DFT results

According to PBEsol, the band of the bend of OH bonded to Hf and Si (one mode per cell) at the reacting site after the step O-HfCl3* + H2Se → O-HfCl2(SeH)* + HCl (earlier: HfCl4 binds at O-H and loses Cl as HCl) on SiO2(101) (α-cristobalite, 4.9 single silanols/nm²) (1.6 nm² cell) (remark: such values missed their lab check in r2SCAN+rVV10; the product may have lower forms) has a wave number (harmonic) of 1132 cm-1.

According to r2SCAN+rVV10 on rescaled rev-vdW-DF2 geometries, Mo(100) with one top-layer Mo atom replaced by Ni (remark: the same calculation in rev-vdW-DF2 missed its lab check on pure metals; reference state: run without spin, though it may be magnetic) has a solute segregation energy (zero at the corresponding site 4.6 Å deep, negative where this site is more stable) of -1.64 eV.